First-principles data

optB88-vdW on rev-vdW-DF2 geometries predicts that an ordered monolayer of the carboxylic acid C13H23F3O2 (R-COOH → RCOO* + H*, R = 12,12,12-trifluorododecyl, H* on a surface anion) on bare m-HfO2(-111) surface (surface density 2.29 molecules per nm², 1 in each cell) (remark: this kind of calculation missed its lab check; such changes were mostly too negative) has a change in work function on coating (the step in the vacuum level, with no band bending) of -1.15 eV. rev-vdW-DF2//r2SCAN+rVV10 gives the reaction SiH3CH3(g) → SiH2CH3* + H* (dissociative adsorption) at two bonded surface atoms (bare Ge and bare Ge) on hydrogen-passivated germanium (110) surface outside the reaction site (lateral cell area of 1.36 nm²) (remark: r2SCAN+rVV10 missed its lab check on barriers) an activation barrier (from the adsorbed state) of 0.86 eV, a transition-state energy (relative to the separated reactants) of 0.51 eV, a reverse barrier of 1.77 eV and an overall barrier (largest rise from any state to a later one) of 0.86 eV. HSE06 on r2SCAN geometries predicts that a Ga atom (bonded to 4 O at 1.82 to 1.85 Å) in gallium zinc oxide (amorphous, 2 Ga per 1 Zn) (defect-free, melt-quenched sample 2) (remark: such values missed their lab check; a learned potential made the glass) has a quadrupole coupling C_Q of ⁷¹Ga of 18.2 MHz. rev-vdW-DF2 predicts that the reaction IrSi(s) + SiHCl3(g) → 1/4 Ir4Si5(s) + 3/4 SiCl4(g) + 1/2 H2(g) (remark: not checked against measurements) has an electronic reaction energy of -0.13 eV, a reaction free energy with each gas at 1 bar (200 °C) of -0.17 eV, a reaction free energy with each gas at 1 bar (300 °C) of -0.18 eV and a reaction free energy with each gas at 1 bar (400 °C) of -0.18 eV. HSE06-D3(BJ)//r2SCAN+rVV10 gives the etch step (*Ge)2GeF2 + F2(g) → (*Ge)GeF3 + *GeF (F2 breaking the Ge-Ge back bond; once the site has reacted with 1 F2) on Si0.5Ge0.5(100)-(2×1), with one F on each dimer atom (1.22 nm² cell) (remark: not checked against measurements; one random arrangement of the alloy) an adsorption energy before reaction (negative if bound) of 0.01 eV, a reaction energy (from the separated reactants to the product) of -5.75 eV and a reaction energy (from the separated reactants to the product, at the best site found) of -5.89 eV. HSE06 ΔSCF on r2SCAN+rVV10 geometries gives a surface O atom (bonded to H and Si, and to Ga of the adsorbate; donating an H bond to O; level with the adsorbate-free surface's top heavy atom) beside intact adsorbed GaEt3 on α-cristobalite SiO2(101) with 4.9 single silanols per nm² (coverage 0.61 per nm²) (remark: its lab check passed, but had no case like this) a core-level O 1s binding energy (from the vacuum level of the adsorbate-free surface, calibrated to one measured line) of 538.72 eV and a core-level O 1s binding-energy shift (relative to the substrate's own line) of 0.77 eV. ωB97X-D3(BJ) predicts that gaseous Nb(O)H3 (name: trihydridooxoniobium) has a Hirshfeld charge on the Nb atom of 0.81 e, a Hirshfeld charge on the O atom of -0.35 e and a Hirshfeld charge on each H atom of -0.16 e. r2SCAN+rVV10//rev-vdW-DF2 gives SiBr2I_ads → SiBr2_ads + I_ads on silicon-terminated NbSi2(10-12) (remark: the same calculation in rev-vdW-DF2 missed its lab check) an activation barrier from the adsorbed reactant of 0.06 eV.